Calculated properties

| Compound | System | Functional | Remark | Result |
|---|---|---|---|---|
| an N dangling bond (backed by two Si and one Ga) with added H near the interface of Si3N4 on the polar faces of GaN | 1.1 Å into the amorphous Si3N4 from interface 1, the Ga face, (0001), of GaN against Si3N4 | HISS | one site in one model; a lower structure may be missing; a form with H as a separate proton is probably lower; not checked against measurements | dissociation energy for release of a free H atom, defect charge q = 0 in both initial and final states 4.32 eV; H binding energy E_b (free-atom reference, E_F at the GaN VBM, positive = bound) 2.75 eV |
| B on Si's site with added H near the interface of nitrided SiO2 on the polar faces of 4H-SiC | 3.7 Å into the 4H-SiC from interface 1, the Si face, (0001), of 4H-SiC against nitrided SiO2 | HISS | one site in one model; not checked against measurements | dissociation energy for release of a free H atom, defect charge q = 0 in both initial and final states 3.86 eV; dissociation energy for release of a free H atom, defect charge q = -1 in both initial and final states 1.23 eV; H binding energy E_B w.r.t. the free atom in the p-type limit (E_F at the VBM of 4H-SiC, positive means bound) 3.86 eV; hydrogen binding energy referenced to the isolated atom (Fermi energy at the center of the 4H-SiC bandgap, positive if favorable) 3.47 eV; binding energy relative to an isolated H atom with the Fermi level at the conduction band minimum of 4H-SiC (positive = bound) 1.64 eV |